Simulation summary

Calculations on Pt on Si's site near the interface of pseudomorphic Si0.75Ge0.25 on Si(001) (2.1 Å into the Si0.75Ge0.25 from interface 1, at a site bonded to 4 Si) with HSE (remark: one site in one model; one charge is only metastable) yield a vertical trap level above E_V of Si0.75Ge0.25, charge state +1 → 0 of 0.11 eV, a Franck-Condon shift in the final state of the +1 → 0 charge transition of 0.12 eV and a configuration coordinate displacement ΔQ for the +1/0 transition of 1.7 amu^½ Å.